[r2SCAN] D024 TiPd3, tin-on-titanium substitution (Sn_Ti) (site 2 of 2), substitution level 1/12: substitution energy = 0.63 eV
[HSE06] Bi2 Cu2 In1 O4 Se2 (I4/mmm), tin-on-indium substitution (Sn_In), substitution level 1/4 (remark: doubtful: it includes the strain energy of another functional's geometry): substitution energy = 0.24 eV
[r2SCAN+D3(BJ)+SOC] Au1 La1 Sb1 (P6_3/mmc), tin-on-antimony substitution (Sn_Sb), substitution level 1/12 (remark: doubtful: it includes the strain energy of another functional's geometry): substitution energy = 0.57 eV
[MACE-MPA-0 (machine-learned potential)] Al1 Mg1 Y4 Zn2 (R-3m), scandium-on-yttrium substitution (Sc_Y) (14-fold site), substitution level 1/16: substitution energy = 0.18 eV
[PBEsol] CuAuO2 (I4122), Ge substituting for Au, 1 in 8 (remark: doubtful: two programs disagree under PBEsol): substitution energy = -2.86 eV
[r2SCAN] Fe1 Ir1 V6 (Pm-3), cobalt-on-iron substitution (Co_Fe), substitution level 1/4: substitution energy = -0.40 eV
[HSE06] Li4 S1 Se1 (P4/mmm), phosphorus-on-sulfur substitution (P_S), substitution level 1/4 (remark: doubtful: it includes the strain energy of another functional's geometry): substitution energy = 3.43 eV
[HSE06] Al1 Hf1 Pt1 (P-62m), cobalt-on-platinum substitution (Co_Pt) (next to 3 Al and 6 Hf), substitution level 1/9: substitution energy = 2.36 eV
[optB88-vdW] chalcopyrite CdSnP2, mercury-on-cadmium substitution (Hg_Cd), substitution level 1/8 (remark: doubtful: it includes the strain energy of another functional's geometry): substitution energy = 0.68 eV
[r2SCAN] Ge1 O8 Zr3 (I-42m), rhodium-on-zirconium substitution (Rh_Zr) (8-fold site), substitution level 1/6: substitution energy = 11.61 eV
[HSE06] MgScPtCu (F-43m), Pd substituting for Pt, 1 in 8: substitution energy = 0.69 eV
[r2SCAN] Pt4Pd3Al (C2/m), Zn substituting for Al, 1 in 4: substitution energy = 1.43 eV
[r2SCAN+SOC] Cu1 Hf6 Zn5 (C2/m), gallium-on-zinc substitution (Ga_Zn) (site 1 of 3), substitution level 1/10 (remark: doubtful: it includes the strain energy of another functional's geometry): substitution energy = -0.63 eV
[HSE06] In1 La1 Po2 (Amm2), thallium-on-indium substitution (Tl_In), substitution level 1/6 (remark: doubtful: it includes the strain energy of another functional's geometry): substitution energy = 0.10 eV
[r2SCAN] wurtzite InAs (P6_3mc), selenium-on-indium substitution (Se_In), substitution level 1/18 (remark: doubtful): substitution energy = 2.87 eV
[HSE06] In2 Ti5 (C2/m), thallium-on-indium substitution (Tl_In), substitution level 1/8: substitution energy = 0.52 eV
[PET-OMat-S (machine-learned potential)] Sr3MgP (Pm-3m), As substituting for P, 1 in 8: substitution energy = 0.12 eV
[OFR2] skutterudite RhP3, silver-on-rhodium substitution (Ag_Rh), substitution level 1/8 (remark: doubtful: it includes the strain energy of another functional's geometry): substitution energy = 3.96 eV
[r2SCAN+SOC] Zr2WTi2C5 (R3m), Hf substituting for Zr (site 1 of 2), 1 in 8 (remark: doubtful: it includes the strain energy of another functional's geometry): substitution energy = -0.24 eV
[r2SCAN] Ga2 S2 Te1, iodine-on-tellurium substitution (I_Te) in a sheet, substitution level 1/12: substitution energy = -0.40 eV
[vdW-DF] chalcopyrite CuAlS2 (I-42d), nickel-on-aluminum substitution (Ni_Al), substitution level 1/8 (remark: doubtful: it includes the strain energy of another functional's geometry): substitution energy = 2.71 eV
[HSE06] P1 Sn3 Zr5 (P6_3/mcm), cadmium-on-tin substitution (Cd_Sn), substitution level 1/12: substitution energy = 1.70 eV
[LDA] In5 Pt1 Zr1 (P4/mmm), palladium-on-platinum substitution (Pd_Pt), substitution level 1/4 (remark: doubtful: it includes the strain energy of another functional's geometry): substitution energy = 0.05 eV
[GAM] C11b Ti2Pd, ruthenium-on-titanium substitution (Ru_Ti), substitution level 1/18 (remark: doubtful: it includes the strain energy of another functional's geometry): substitution energy = 0.54 eV
[r2SCAN] NaCl-type SrO, bismuth-on-strontium substitution (Bi_Sr), substitution level 1/16: substitution energy = 6.21 eV
[PBEsol+D3(BJ)] K2SO3 (P-3m1), Cl substituting for O, 1 in 18 (remark: doubtful: it includes the strain energy of another functional's geometry): substitution energy = 2.15 eV
[HSE06] Cd2HgSe2Te (Cm), Cl substituting for Se (next to 2 Cd and 2 Hg), 1 in 12: substitution energy = 0.28 eV
[PBEsol+D3(BJ)] Al4P3As (P3m1), Sb substituting for As, 1 in 4: substitution energy = 1.09 eV
[PBEsol] Ca1 Nb6 Sn6 (P6/mmm), cadmium-on-tin substitution (Cd_Sn) (site 1 of 3), substitution level 1/12: substitution energy = 1.54 eV
[LDA] HfSnTe4 (P3m1), In substituting for Sn, 1 in 4: substitution energy = -0.12 eV
[r2SCAN] Ag3 Cu4 (I4/mmm), cadmium-on-silver substitution (Cd_Ag) (12-fold site), substitution level 1/15: substitution energy = -0.22 eV
[r2SCAN] Ti3NiGe2Si2 (Pm), Mo substituting for Ti (6-fold site), 1 in 12: substitution energy = 0.76 eV